amorphous HfO2 with 6.7 OH per nm², reaction O-H* + Hf(MeCp)2Me(OMe) → O-Hf(MeCp)2Me* + MeOH (Hf(MeCp)2Me(OMe) = methoxo(methyl)bis(methylcyclopentadienyl)hafnium) at a full inhibitor layer of (dimethylamino)trimethylsilane (bound by SiMe3(NMe2) + H* → SiC3H9* + C2H7N; 2.5 per nm²), less one molecule per cell,, 1.19 nm² cell, gas at 10 Pa
functional: transition-state theory on ωB97M-V//r2SCAN+rVV10
remark: not checked against measurements; one patch of a glass that a learned potential made; with estimated vibrations
log10 of the net rate per site in s⁻¹, ignoring competing reactions (150 °C): -10.3
log10 of the net rate per site in s⁻¹, ignoring competing reactions (250 °C): -9.1
log10 of the net rate per site in s⁻¹, ignoring competing reactions (350 °C): -8.5

model SiOCH: methylated a-SiO2, 2.8 Si-CH3 nm⁻², 1.4 OH nm⁻², reaction [C2H3O2]* + RuCp2 → C5H5* + [C2H3O2]Ru(C5H5) (RuCp2 = bis(cyclopentadienyl)ruthenium) at a full inhibitor layer of acetic acid (bound by AcOH + OH* → C2H3O2* + H2O; 0.7 per nm²), in-plane cell area 1.45 nm², pressure of the gas 10 Pa
functional: transition-state theory on ωB97M-V//r2SCAN+rVV10
remark: not checked against measurements; a higher saddle may lie on the way; from a constrained structure, not a true saddle; one patch of a glass that a learned potential made; the by-product is still bonded; the slab may have a lower form; with estimated vibrations
log10 of the net rate per site in s⁻¹, ignoring competing reactions (150 °C): -37.9
log10 of the net rate per site in s⁻¹, ignoring competing reactions (250 °C): -30.8
log10 of the net rate per site in s⁻¹, ignoring competing reactions (350 °C): -25.9

amorphous Si3N4 with 4.3×10¹⁴ cm⁻² NH2 and 4.3×10¹⁴ cm⁻² NH, reaction [C5HF6O2]* + Ru(tmm)(CO)3 → [C5HF6O2]Ru(tmm)(CO)2* + CO (Ru(tmm)(CO)3 = tricarbonyl(trimethylenemethane)ruthenium) at a full inhibitor layer of hexafluoroacetylacetone (enol) (bound by Hhfac + NH2* → C5HO2F6* + NH3; 1.7 per nm²), in-plane cell area 1.16 nm², pressure of the gas 10 Pa
functional: transition-state theory on optB88-vdW//r2SCAN+rVV10
remark: not checked against measurements; its edge-sharing tetrahedra may be unusually reactive; one patch of a glass that a learned potential made; the slab has a lower form; with estimated vibrations
log10 of the net rate per site in s⁻¹, ignoring competing reactions (150 °C): -17.2
log10 of the net rate per site in s⁻¹, ignoring competing reactions (250 °C): -13.9
log10 of the net rate per site in s⁻¹, ignoring competing reactions (350 °C): -11.7

bare ruthenium(0001), reaction SiMe2(nOct)(NMe2) → C12H28NSi* + H* (by C-H scission; SiMe2(nOct)(NMe2) = (dimethylamino)dimethyl(octyl)silane), in-plane cell area 1.57 nm², pressure of the gas 10 Pa
functional: transition-state theory on optB88-vdW//r2SCAN+rVV10
remark: r2SCAN+rVV10 missed its lab check on sticking probabilities; assumes that the H is carried off; crowded by its periodic images
log10 of the net rate per site in s⁻¹, ignoring competing reactions (150 °C): 4.2
log10 of the net rate per site in s⁻¹, ignoring competing reactions (250 °C): 4.2
log10 of the net rate per site in s⁻¹, ignoring competing reactions (350 °C): 4.2
log10 of the net rate per site in s⁻¹, ignoring competing reactions (450 °C): 4.1

bare copper(111), reaction [C2H5O]* + Hf(NEtMe)4 → NEtMe* + [C2H5O]Hf(NEtMe)3 (Hf(NEtMe)4 = tetrakis(ethylmethylamido)hafnium) at a full inhibitor layer of ethanol (bound by EtOH → C2H5O* + ½ H2; 4.7 per nm²), less one molecule per cell,, in-plane cell area 1.48 nm², pressure of the gas 10 Pa
functional: transition-state theory on optB88-vdW//r2SCAN+rVV10
remark: not checked against measurements; with estimated vibrations
log10 of the net rate per site in s⁻¹, ignoring competing reactions (150 °C): -3.9
log10 of the net rate per site in s⁻¹, ignoring competing reactions (250 °C): -4.0
log10 of the net rate per site in s⁻¹, ignoring competing reactions (350 °C): -4.0

amorphous Al2O3 with 7.2 OH per 100 Å² of surface, reaction [CH3O3S]* + Mo(CO)6 → [CH3O3S]Mo(CO)5* + CO at a full inhibitor layer of methanesulfonic acid (bound by MeSO3H + OH* → CH3SO3* + H2O; 3.6 per nm²), in-plane cell area 1.11 nm², pressure of the gas 10 Pa
functional: transition-state theory on ωB97M-V//r2SCAN+rVV10
remark: not checked against measurements; one patch of a glass that a learned potential made; the slab has a lower form; with estimated vibrations
log10 of the net rate per site in s⁻¹, ignoring competing reactions (150 °C): -9.8
log10 of the net rate per site in s⁻¹, ignoring competing reactions (250 °C): -7.8
log10 of the net rate per site in s⁻¹, ignoring competing reactions (350 °C): -6.3

clean TiN (100) facet, reaction WCl5 → WCl4* + Cl* at a full inhibitor layer of acetic acid (bound by AcOH → C2H3O2* + ½ H2; 5.6 per nm²), in-plane cell area 1.78 nm², pressure of the gas 10 Pa
functional: transition-state theory on optB88-vdW//r2SCAN+rVV10
remark: not checked against measurements; a higher saddle may lie on the way; a product has no bond to the surface, and might desorb; each molecule is taken to wait as the bound ion; the adsorbed precursor is ionized, so this holds only at about one per cell; the product can fall back, so it assumes a further step that takes 1 s; with estimated vibrations
log10 of the net rate per site in s⁻¹, ignoring competing reactions (250 °C): -27.9
log10 of the net rate per site in s⁻¹, ignoring competing reactions (400 °C): -25.0
log10 of the net rate per site in s⁻¹, ignoring competing reactions (550 °C): -23.2

bare W(110), reaction [C5H13O2Si]* + Ru(tmm)(CO)3 → [C5H13O2Si]Ru(tmm)(CO)2* + CO (Ru(tmm)(CO)3 = tricarbonyl(trimethylenemethane)ruthenium) at a full inhibitor layer of trimethoxy(propyl)silane (bound by Si(nPr)(OMe)3 → SiC5H13O2* + CH2O* + ½ H2; 2.0 per nm²), 1.48 nm² cell, gas at 10 Pa
functional: transition-state theory on rev-vdW-DF2//r2SCAN+rVV10
remark: not checked against measurements; an unconfirmed saddle; the separated products may be too high; with estimated vibrations
log10 of the net rate per site in s⁻¹, ignoring competing reactions (150 °C): -19.2
log10 of the net rate per site in s⁻¹, ignoring competing reactions (250 °C): -15.5
log10 of the net rate per site in s⁻¹, ignoring competing reactions (350 °C): -13.1

bare molybdenum(110), reaction MoO2Cl2 → MoO2Cl* + Cl* at a full inhibitor layer of C6H6 (bound by C6H6 → C6H5* + ½ H2; 2.6 per nm²), less one molecule per cell,, in-plane cell area 1.54 nm², pressure of the gas 10 Pa
functional: transition-state theory on optB88-vdW//r2SCAN+rVV10
remark: not checked against measurements; the product can fall back, so it assumes a further step that takes 1 s; with estimated vibrations
log10 of the net rate per site in s⁻¹, ignoring competing reactions (250 °C): -1.2
log10 of the net rate per site in s⁻¹, ignoring competing reactions (400 °C): -0.9
log10 of the net rate per site in s⁻¹, ignoring competing reactions (550 °C): -0.7